Computed values

ordered Ca₂Pd₂Zn₀.₅Hg₀.₅ (space group No. 12) | DFT-PBEsol (remark: without LO-TO splitting) | top optical phonon 221 cm⁻¹
ZrTiBSe (space group R3m) | DFT-PBEsol (remark: without LO-TO splitting) | top optical phonon 548 cm⁻¹
CaKRbH₄ (space group No. 107) | PBEsol+D3(BJ) (remark: without LO-TO splitting) | top optical phonon 1307 cm⁻¹
MoGeO₂ (space group No. 12), (010) in-plane biaxial strain of -2% | DFT (r2SCAN) (remark: without LO-TO splitting) | top optical phonon 609 cm⁻¹
Ag₂RuW (space group No. 63) | DFT-PBEsol (remark: without LO-TO splitting) | top optical phonon 257 cm⁻¹
AgTi (space group No. 221) | hybrid DFT (HSE06) (remark: without LO-TO splitting) | top optical phonon 192 cm⁻¹
Cu₂AgPS₄ (space group No. 31), +1.6% equibiaxial strain in (001), other strain components zero | DFT-PBEsol (remark: without LO-TO splitting) | top optical phonon 474 cm⁻¹
Cd₂K₂F₄BrCl (space group No. 107) | SevenNet-0 (machine-learned potential) (remark: without LO-TO splitting) | top optical phonon 380 cm⁻¹
In₄BaGe₂Si (space group No. 123) | DFT-PBEsol (remark: without LO-TO splitting) | top optical phonon 221 cm⁻¹
Mg₂SrCs₂S₄ (space group No. 12), +1.6% equibiaxial strain in (001), other strain components zero | hybrid DFT (HSE06) (remark: without LO-TO splitting) | top optical phonon 381 cm⁻¹
Mg₂BN₂Br (space group No. 15), pressurized to 2 GPa | DFT (r2SCAN) (remark: without LO-TO splitting) | top optical phonon 1780 cm⁻¹
ordered Cd₀.₅Hg₀.₅S (space group No. 5), (010) in-plane biaxial strain of -1.2% | DFT (r2SCAN) (remark: without LO-TO splitting) | top optical phonon 333 cm⁻¹
SbNbO₄ (space group No. 36), (001) in-plane biaxial strain of +1.6% | DFT (r2SCAN) (remark: without LO-TO splitting) | top optical phonon 873 cm⁻¹
Sb₂Se₂Te (space group No. 160), ε_[0001] = -2%, uniaxial | r2SCAN+D3(BJ) (remark: without LO-TO splitting) | top optical phonon 194 cm⁻¹
Ta4CoSi (space group I422), +1.6% uniaxial strain along [110] | DFT-PBEsol (remark: without LO-TO splitting) | top optical phonon 429 cm⁻¹
B3N2P (space group I-4m2) | PET-MAD-S 1.6 (machine-learned potential) (remark: without LO-TO splitting) | top optical phonon 1052 cm⁻¹
MoWTaAs₃ (space group No. 146) | hybrid DFT (HSE06) (remark: without LO-TO splitting) | top optical phonon 281 cm⁻¹
LiNaSeO₄ (space group No. 82) | DFT-PBEsol (remark: without LO-TO splitting) | top optical phonon 843 cm⁻¹
Al₂Ga₃InSb₆ (space group No. 25) | DFT (r2SCAN) (remark: without LO-TO splitting) | top optical phonon 325 cm⁻¹
ordered Cd₀.₇₅Zn₀.₂₅S₀.₅Te₀.₅ (space group No. 156), pressurized to 1.5 GPa | PET-MAD-S 1.6 (machine-learned potential) (remark: without LO-TO splitting) | top optical phonon 311 cm⁻¹
AgNi₃N (space group No. 221), (001) in-plane biaxial strain of -3% | DFT-PBEsol (remark: without LO-TO splitting) | top optical phonon 646 cm⁻¹
LiZnCl3 (space group Cmc21) | r2SCAN+D3(BJ) (remark: without LO-TO splitting) | top optical phonon 336 cm⁻¹
AuAgPt₂ (space group No. 10), (001) in-plane biaxial strain of +1% | DFT-PBEsol (remark: without LO-TO splitting) | top optical phonon 196 cm⁻¹
LuBaO₆Cl (space group No. 149) | DFT-PBEsol (remark: without LO-TO splitting) | top optical phonon 659 cm⁻¹
PtCs₂Cl₂Br₂ (space group No. 25), (001) in-plane biaxial strain of -3% | HISS (remark: without LO-TO splitting) | top optical phonon 317 cm⁻¹
Ni₂BaSi₂N (space group No. 139) | DFT (r2SCAN) (remark: without LO-TO splitting) | top optical phonon 899 cm⁻¹
Hf₃CN₂ (space group No. 139) | DFT-PBEsol (remark: without LO-TO splitting) | top optical phonon 587 cm⁻¹
TlMn₂AgTe₄ (space group No. 121) | DFT (r2SCAN) (remark: without LO-TO splitting) | top optical phonon 187 cm⁻¹
NiHfSi (space group No. 129) | DFT-PBEsol (remark: without LO-TO splitting) | top optical phonon 385 cm⁻¹
GaBAs₂ (space group No. 115), pressurized to 9 GPa | DFT-PBEsol (remark: without LO-TO splitting) | top optical phonon 653 cm⁻¹
Be₃HgS₂Se₂ (space group No. 25), (001) in-plane biaxial strain of +1.6% | DFT-PBEsol (remark: without LO-TO splitting) | top optical phonon 578 cm⁻¹
AuPdHf₂ (space group No. 225) | HSE12s (remark: without LO-TO splitting) | top optical phonon 123 cm⁻¹